First-principles data

Q: What does PBE+rVV10L give for rock salt indium(III) nitride (rock-salt (B1) input geometry) (remark: doubtful: it includes the strain energy of another functional's geometry)?
A: The energy relative to zinc blende is 161.0 meV atom⁻¹.

Task: estimate the PET-OMat-S (machine-learned potential) result for wurtzite aluminium phosphide.
Answer: energy relative to zinc blende 2.91 meV atom⁻¹

Task: estimate the PBEsol+D3(BJ) result for wurtzite aluminum antimonide in P63mc, #186.
Answer: energy relative to zinc blende 5.76 meV atom⁻¹

Q: What does PBE give for wurtzite beryllium sulphide?
A: The energy relative to zinc blende is 6.30 meV atom⁻¹.

Q: What does Stillinger-Weber (force field) give for wurtzite ZnTe in P63mc?
A: The energy relative to zinc blende is 0.00 meV atom⁻¹.

Task: estimate the PBE+D4 result for rock salt cadmium sulphide (rock-salt (B1) input geometry).
Answer: energy relative to zinc blende 52.36 meV atom⁻¹

Task: estimate the LDA result for AlN (aluminum nitride) in Fm-3m, #225 (remark: doubtful: it includes the strain energy of another functional's geometry).
Answer: energy relative to zinc blende 72.99 meV atom⁻¹

Task: estimate the PBE+D4 result for CdO (cadmium(II) oxide) in P42/mnm, #136.
Answer: energy relative to zinc blende 20.27 meV atom⁻¹